Simulation summary

r2SCAN+rVV10 gives the reaction AsHC(CH3)3* → AsH* + H* + CH2C(CH3)2(g) (β-hydride elimination; the group's β H atom goes to a surface P atom that is bonded to its site) at two bonded surface atoms (In-AsHC(CH3)3 and P-H) on InP (110) surface, otherwise clean (periodic surface cell, 1.47 nm²) a H–P distance for the bond formed in the reaction, in the product of 1.42 Å.